First-principles data

[DFT-HSE06] Ce3GeO8 [I-42m]: theoretical energy gap = 3.41 eV
[DFT-HSE06] LiDySe2 [R-3m] (remark: 4f levels left out): theoretical energy gap = 2.35 eV
[DFT-HSE06] Cs2SrCuCl6 [I4/mmm]: theoretical energy gap = 2.93 eV
[DFT-r2SCAN] Y2Th [R-3m]: theoretical energy gap = 0.00 eV
[DFT-HSE06] RbAg2TcCl8 [P-1]: theoretical energy gap = 0.12 eV
[r2SCAN+U] NaCo2TeO6 [R3]: theoretical energy gap = 2.75 eV
[r2SCAN+U] Sr3CrNb2O9 [P-3m1]: theoretical energy gap = 0.00 eV
[DFT-HSE06] CuScSnSe3 [Cmcm]: theoretical energy gap = 1.33 eV
[DFT-r2SCAN] Eu3BeO5 [Pnma]: theoretical energy gap = 0.00 eV
[DFT-HSE06] Zn2Ta2O7 [C2/m]: theoretical energy gap = 5.14 eV
[DFT-HSE06] HgH4TeO6 [Pna2_1]: theoretical energy gap = 4.01 eV
[DFT-HSE06] KCrSe2 [R3m]: theoretical energy gap = 1.60 eV
[DFT-HSE06] C12H14N4S2 [P-1]: theoretical energy gap = 3.82 eV
[DFT-HSE06] Ba6AuP3 [P21/m]: theoretical energy gap = 0.22 eV
[DFT-HSE06] Lu2CuB4O10 [P2_1/c]: theoretical energy gap = 3.88 eV
[DFT-HSE06] Y2Ti2O5Se2 [I4/mmm]: theoretical energy gap = 1.29 eV
[DFT-HSE06] ordered YCuSn0.5Si0.5 [P-6m2]: theoretical energy gap = 0.00 eV
[DFT-HSE06] antifluorite Mg2Si: theoretical energy gap = 0.56 eV; vs experimental value: band gap = 0.77 eV (antifluorite, 0 K, indirect)
[r2SCAN+rVV10] TlAcCl [R-3m]: theoretical energy gap = 0.82 eV
[DFT-r2SCAN] Mg6IrZn [I4/mmm]: theoretical energy gap = 0.00 eV
[DFT-HSE06] W2MoTe2S4 [P3m1]: theoretical energy gap = 0.15 eV
[DFT-HSE06] KCaMnCl6 [C2/c]: theoretical energy gap = 1.81 eV
[DFT-HSE06] Ba2TiSe4 [I4/mmm]: theoretical energy gap = 0.16 eV
[DFT-HSE06] SbH3C2O4F6 [Cc]: theoretical energy gap = 5.27 eV
[r2SCAN+rVV10] NaScGeTe3 [P2_1/m]: theoretical energy gap = 0.85 eV
[DFT-HSE06] Sr2AgSb2 [C2/m]: theoretical energy gap = 0.00 eV
[DFT-HSE06] SrCuCr2O8 [P-1]: theoretical energy gap = 3.16 eV
[DFT-HSE06] HfFeCoGa [F-43m]: theoretical energy gap = 0.00 eV
[DFT-HSE06] InSb2Se [C2/m]: theoretical energy gap = 0.21 eV
[r2SCAN+rVV10] InOBr [Pmmn]: theoretical energy gap = 2.69 eV
[DFT-HSE06] Li2PuF8 [C2/m]: theoretical energy gap = 2.69 eV
[DFT-HSE06] Ag3AuF8 [C222]: theoretical energy gap = 0.00 eV